Simulation summary

At the DFT-r2SCAN level, SrCuIn5 [Cmmm] shows a magnetization M of 0.00 μ_B/atom. According to r2SCAN+rVV10, the (1 0 -2) face of SbBr [P2$_{1}$/m] has a surface energy σ of 0.13 J m-2. According to DFT-r2SCAN, Ti$_{3}$RuIr [I4mm] has an E$_{f}$ of -0.78 eV atom⁻¹. At the r2SCAN+U level, KSr$_{2}$Ni$_{2}$O$_{6}$ [C2] shows a mean atomic volume of 12.8 Å3/atom. At the r2SCAN+rVV10 level, MnTiTe$_{2}$ [C2/m] shows a calculated electronic band gap of 0.00 eV. At the G₀W₀@HSE06 with spin-orbit coupling level, Ba$_{2}$Ge [Pnma] shows an E$_{inv}$ (G0W0, negative for inverted bands) of 0.47 eV and a classification margin from one-shot GW of 0.47 eV. According to rev-vdW-DF2, Rb$_{2}$KI$_{2}$ [P4/nmm] has an E$_{f}$ of -1.20 eV atom⁻¹. According to DFT-r2SCAN, Mn$_{2}$Co$_{4}$AlSi [P4/mmm] has a largest local moment of 3.08 Bohr magnetons, a volume magnetization μ$_{0M}$ of 1.18 T, a magnitude of the spin polarisation P at the Fermi energy of 92 % and a ferromagnetic stabilization energy relative to the lowest competing magnetic order of 117 meV per magnetic atom.